Simulation summary

Compound	Symmetry	System	Method	Conduction-band effective mass [m₀]
C3Si2	R3m	+1.5% isotropic strain within the (0001) plane	revPBE	0.42
ordered Mg0.75Zn0.25Se	Cmmm	-	LDA+U	0.27